DFT results

At the LAK level, a Sb dopant on a Ge site in ordered PdGe₀.₅Si₀.₅ in Pmn2₁ (doped with 25% antimony, biaxially strained by -3% in the ordered crystal's own (010) plane) shows an electronic density of states near the Fermi level (within about 0.4 eV) of 0.265 states/eV per atom.